With r2SCAN, we obtain for a (101)-oriented surface of Sr2ZnAl7 (No. 99) an E_surf of 0.99 J m-2.
Calculations on a (410)-oriented surface of CaCuAs (No. 62) with r2SCAN yield an E_surf of 0.73 J m-2.
Calculations on a (001)-oriented surface of potassium perbromate (No. 62) with r2SCAN yield an E_surf of 0.15 J m-2.
Calculations on the (10-12) surface of U2Co3Si (P63/mmc) with r2SCAN yield an E_surf of 2.11 J m-2.
Calculations on a (11-22)-oriented surface of ThFe4Co (No. 187) with r2SCAN yield an E_surf of 2.12 J m-2.
With r2SCAN, we obtain for the (001) surface of Fe4Al3Si (I4/mmm) an E_surf of 2.20 J m-2.
Calculations on a (210)-oriented surface of galena (lead monosulfide) (No. 225) with r²SCAN+rVV10 yield an E_surf of 0.44 J m-2.
With r2SCAN, we obtain for a (201)-oriented surface of Bi3ScS6 (No. 11) an E_surf of 0.31 J m-2.
Calculations on a (101)-oriented surface of SmZnAsO (No. 129) with r2SCAN yield an E_surf of 0.94 J m-2.
Calculations on a (100)-oriented surface of NiZn4 (No. 198) (spin polarization neglected) with r2SCAN yield an E_surf of 1.41 J m-2.
With r2SCAN, we obtain for a (061)-oriented surface of La2Ni2Cd3 (No. 65) (spin polarization neglected) an E_surf of 0.78 J m-2.
Calculations on a (11-22)-oriented surface of hexagonal zirconium(II) oxide with r2SCAN yield an E_surf of 1.77 J m-2.
Calculations on a (112)-oriented surface of Rh3Cu (No. 139) with r2SCAN yield an E_surf of 2.04 J m-2.
With r2SCAN, we obtain for the (110) surface of Cu2ZnSiSe2S2 (C2) an E_surf of 0.45 J m-2.
Calculations on a (110)-oriented surface of Mg3CdSe4 (No. 215) with r2SCAN yield an E_surf of 0.50 J m-2.
With r²SCAN+rVV10, we obtain for a (102)-oriented surface of AgCd2AlTe4 (No. 121) an E_surf of 0.42 J m-2.
With r2SCAN, we obtain for the (10-2) surface of Ba5SnI5 (C2/m) an E_surf of 0.26 J m-2.
Calculations on the (1-10) surface of RbH2I3O9 (P1) with r²SCAN+rVV10 yield an E_surf of 0.40 J m-2.
Calculations on the (001) surface of Sc2Zr2Co2In5 (P2/m) with r2SCAN yield an E_surf of 1.12 J m-2.
Calculations on a (11-20)-oriented surface of Sc3MgRh4 (No. 166) with r2SCAN yield an E_surf of 1.84 J m-2.
With r2SCAN, we obtain for a (0001)-oriented surface of Hf5Si3N (No. 193) an E_surf of 2.25 J m-2.
Experiment gives SiO2 (phase not stated) a mean surface energy of 0.287 J/m². Calculations on a (111)-oriented surface of coesite (silicon(IV) oxide) (No. 15) with r2SCAN yield an E_surf of 1.94 J m-2.
With r2SCAN, we obtain for a (11-20)-oriented surface of tantalum digermanide (No. 180) an E_surf of 1.54 J m-2.
Calculations on the (10-13) surface of Mn3Ir (P63/mmc) with r2SCAN yield an E_surf of 1.93 J m-2.
With r²SCAN+rVV10, we obtain for the (101) surface of TiTe3 (P21/m) an E_surf of 0.26 J m-2.
Calculations on the (110) surface of Sc6Se2S (P21/c) with r2SCAN yield an E_surf of 1.07 J m-2.
With r²SCAN+rVV10, we obtain for a (10-10)-oriented surface of Cd2SeS (No. 156) an E_surf of 0.47 J m-2.
Calculations on a (111)-oriented surface of In2Ga (No. 140) with r²SCAN+rVV10 (remark: perhaps lowered by a distortion) yield an E_surf of 0.55 J m-2.
With r²SCAN+U, we obtain for a (01-12)-oriented surface of Mg3WO6 (No. 148) an E_surf of 1.18 J m-2.
With r2SCAN, we obtain for a (311)-oriented surface of SmYCo4 (No. 216) an E_surf of 1.42 J m-2.
Calculations on a (31-1)-oriented surface of Sc5O7 (No. 12) with PBEsol yield an E_surf of 1.22 J m-2.
Calculations on a (101)-oriented surface of InGaBi2 (No. 122) with PBEsol yield an E_surf of 0.40 J m-2.